First-principles data

formula & symmetry & system & method & remark & result & experimental value \\
\hline
orthorhombic Y$_2$Fe$_2$Ga & Immm, #71 & - & SevenNet-0 (machine-learned potential) & doubtful: it relaxed to a cell whose proportions differ from the given one's by over 8%; without LO-TO splitting & highest phonon wavenumber at q = 0 (without LO–TO splitting) 211 cm⁻¹ & - \\
cubic Ca$_2$Ge & - & under biaxial strain of +1.5% in the (001) plane & HSE06 & - & computed minimum direct band gap 1.055 eV & - \\
orthorhombic WPt & Pmma, #51 & - & LAK & - & mean carrier speed at the Fermi energy 4.444 10⁵ m/s & - \\
tetragonal Y$_2$CuZnAs$_2$O$_2$ & P-4m2, #115 & - & MACE-MPA-0 (machine-learned potential) & - & wavenumber of the lowest-lying optical phonon at the Brillouin zone centre (negative if imaginary) 54.85 cm⁻¹ & - \\
tetragonal HfAgPtZn & I-4m2, #119 & in the unit cell of HfRhPtZn & PBEsol & - & density of states N(E) averaged over approximately E$_F$ ± 0.2 eV 0.515 states/eV per atom; mean carrier speed at the Fermi energy 3.889 10⁵ m/s; direction-averaged ω$_p$ 4.046 eV; Drude plasma frequency for light polarized in the basal plane 4.339 eV; intraband plasma frequency ω$_p$ (E ∥ c) 3.385 eV; ρ$_{0λ}$ averaged over transport directions 13.88 10⁻¹⁶ Ω m² & - \\
rhombohedral SrNiCuZn & R3m, #160 & - & r2SCAN & - & ΔH$_f$ -0.17 eV atom⁻¹ & - \\
Pd2Ga3 & P-3m1 & - & r2SCAN & - & cell parameter a 4.244 Å; lattice constant c 5.194 Å; ρ 8.650 g/cc; average nearest-neighbor distance ⟨d$_{NN}$⟩ 2.536 Å & - \\
tetragonal ZnIn$_2$Se$_4$ & P-42m, #111 & under biaxial strain of +1% in the (001) plane & evGW0@PBEsol & - & computed electronic band gap 1.75 eV & unstrained ZnIn2Se4 (defect chalcopyrite, I-4): band gap 1.82 eV (298 K) \\
CoRh3Fe2Ga2 & Fmmm & - & r²SCAN+rVV10 & - & magnetic moment per atom 1.17 μB per atom & - \\
orthorhombic GaBNAs & Pmc2$_1$, #26 & - & PET-OMat-S (machine-learned potential) & without LO-TO splitting & highest phonon wavenumber at q = 0 (without LO–TO splitting) 817 cm⁻¹ & - \\
cubic TlRbHgTe & F-43m, #216 & - & r2SCAN & - & ΔH$_f$ -0.57 eV atom⁻¹ & - \\
orthorhombic TiAg & Pmma, #51 & +2.4% (010) biaxial strain, out-of-plane dimension fixed & HSE03 & doubtful & E(ε) − E(0) 14.62 meV/atom & - \\
tetragonal HfRu$_2$As$_2$ & I4/mmm, #139 & - & PET-MAD-S 1.6 (machine-learned potential) & - & C44 12.85 GPa; Poisson's ratio (Voigt–Reuss–Hill average) 0.402 & - \\
tetragonal IrO$_2$ & P4$_2$/mnm, #136 & -1% uniaxial deformation along [100] & r2SCAN & - & density of states N(E) averaged over approximately E$_F$ ± 0.2 eV 0.478 states/eV per atom; direction-averaged ω$_p$ 3.922 eV; ρ$_{0λ}$ averaged over transport directions 11.94 10⁻¹⁶ Ω m²; E(ε) − E(0) 0.331 meV/atom; σ (uniaxial, tension positive) -1.014 GPa & - \\
rhombohedral Zr$_3$TiS$_8$ & R-3m, #166 & - & optB88-vdW & - & volume per atom 22.5 Å³/atom & - \\
NaLa2TaS6 & R3 & - & r2SCAN & - & ΔH$_f$ -1.84 eV atom⁻¹ & - \\
rhombohedral Ca$_2$Zn$_3$SSe$_4$ & R3m, #160 & - & OFR2 & - & conduction-band effective mass 0.18 m_e & - \\
Nb2O5 & C2/m & - & DD-r²SCANH & - & computed electronic band gap 5.08 eV & Nb2O5 (phase not stated): band gap 3.4 eV (approximate) \\
monoclinic La$_3$GeSeS & C2, #5 & - & BEEF-vdW & - & computed electronic band gap 0.00 eV & - \\
tetragonal TiGe$_2$ & I4/mmm, #139 & - & PET-OMat-S (machine-learned potential) & - & wavenumber of the lowest-lying optical phonon at the Brillouin zone centre (negative if imaginary) 116.7 cm⁻¹ & - \\
cubic Sc$_2$CuSn & F-43m, #216 & - & WC & - & density of states N(E) averaged over approximately E$_F$ ± 0.2 eV 1.873 states/eV per atom; mean carrier speed at the Fermi energy 1.499 10⁵ m/s & - \\
rhombohedral In$_4$GaAs$_3$Sb$_2$ & R3m, #160 & under biaxial strain of +0.5% in the (11-20) plane & optB88-vdW & - & volume per atom 31.8 Å³/atom & - \\
cubic HgZn$_3$Te$_4$ & P-43m, #215 & - & Stillinger-Weber (force field) & - & volume per atom 29.6 Å³/atom & - \\
GaAl3As2P2 & P3m1 & - & PBEsol & - & ΔH$_f$ -0.46 eV atom⁻¹ & - \\